Computed values

According to r²SCAN on HSE06 geometries, a defect pair of a substitutional Au atom and F at an interstitial site in Si (charge -1, spin 1/2, about Cs symmetry, nucleus: Si with 4 Si at 2.34 to 2.37 Å, 5.93 Å from the atom with the most spin, mean of 2 alike) (remark: sensitive to the k-mesh; the isotropic part lacks core polarization) has an isotropic ²⁹Si hyperfine coupling a of -28.7 MHz and an axial ²⁹Si hyperfine coupling b (A∥ = a + 2b) of -3.12 MHz.